Calculated properties

## a-SiO2 after densification, reaction Si-O + HF → Si-F + H-O of one molecule with one Si-O bond, local geometry of one site selected for a low transition state: Si–O 1.65 Å, Si–O–Si 123°, 4 O nearest neighbours at the attacked Si, 2 Si at the leaving O
r2SCAN+rVV10 results
remark: barely checked against measurements; the glass is a bond-switching model; probably about 0.2 eV too low, to judge by coupled cluster on molecules
transition-state energy (relative to the free gas and the empty glass): 0.24 eV
activation barrier (from the molecule's lowest state beside the bond): 0.58 eV

## bare Ru(0001), reaction [C6H5N]H* + Hf(OtBu)4 → [C6H5N]Hf(OtBu)3* + tBuOH (Hf(OtBu)4 = tetrakis(tert-butoxo)hafnium) at a full inhibitor layer of aniline (bound by aniline → C6H6N* + ½ H2; 1.9 per nm²), 1.57 nm² cell
optB88-vdW//r2SCAN+rVV10 results
remark: not checked against measurements
transition-state energy (relative to the separated reactants): -0.76 eV
activation barrier (from the adsorbed state): 0.69 eV
reaction energy (from the separated reactants to the adsorbed products): -1.28 eV
reaction energy (from the separated reactants to the separated products): -0.45 eV

## hydroxylated monoclinic HfO2(-111) slab with a terminal OH density of 2.3 nm⁻² and a bridging OH density of 2.3 nm⁻², reaction O-H* + SiMe3(NMe2) → O-SiMe3* + HNMe2 (SiMe3(NMe2) = (dimethylamino)trimethylsilane), A = 1.31 nm² per cell
rev-vdW-DF2//r2SCAN+rVV10 results
remark: r2SCAN+rVV10 missed its lab check on barriers; the reference surface relaxed to a lower form
transition-state energy (relative to the separated reactants): -0.19 eV

## a-Si3N4 with 4.3 NH2/nm² and 4.3 NH/nm², reaction Mo(CO)6 → MoC6O6(NH2)* (in which the surface's Si-N bond parts, with what it took from the surface in brackets) at a full inhibitor layer of butylamine (bound by BuNH2 → C4H11N*; 1.7 per nm²), A = 1.16 nm² per cell
ωB97M-V//r2SCAN+rVV10 results
remark: not checked against measurements; its edge-sharing tetrahedra may be unusually reactive; one patch of a glass that a learned potential made; the slab has a lower form
transition-state energy (relative to the separated reactants): 0.64 eV
activation barrier (from the adsorbed state): 1.30 eV
shift of the transition-state energy by the inhibitor (inhibited less uninhibited surface, each at its best site): -0.52 eV
reaction energy (from the separated reactants to the adsorbed products): -0.55 eV

## bare W(110) slab, reaction MoF6 → MoF5* + F* at a full inhibitor layer of acetic acid (bound by AcOH → C2H3O2* + ½ H2; 7.4 per nm²), less one molecule per cell,, A = 1.48 nm² per cell
optB88-vdW//r2SCAN+rVV10 results
remark: not checked against measurements
transition-state energy (relative to the separated reactants): -0.52 eV
shift of the transition-state energy by the inhibitor (inhibited less uninhibited surface, each at its best site): 2.19 eV

## a-Al2O3 slab with 7.2 surface OH per nm², reaction Mo(cht)(CO)3 → Mo(cht)(CO)2* + CO (Mo(cht)(CO)3 = tricarbonyl(cycloheptatriene)molybdenum) at a full inhibitor layer of bis(dimethylamino)dimethylsilane (bound by SiMe2(NMe2)2 + H* → SiC4H12N* + C2H7N; 1.8 per nm²), less one molecule per cell,, A = 1.11 nm² per cell
HSE06-D3(BJ)//r2SCAN+rVV10 results
remark: not checked against measurements; one patch of a glass that a learned potential made; the slab has a lower form
transition-state energy (relative to the separated reactants): 0.42 eV
activation barrier (from the adsorbed state): 1.54 eV
shift of the transition-state energy by the inhibitor (inhibited less uninhibited surface, each at its best site): 0.15 eV
reaction energy (from the separated reactants to the adsorbed products): -0.09 eV
reaction energy (from the separated reactants to the separated products): -0.29 eV